Calculated properties

Sr2MgWO6 (strontium magnesium tungstate) in #124 by PBE → energy relative to the I4/m order 94.81 meV/atom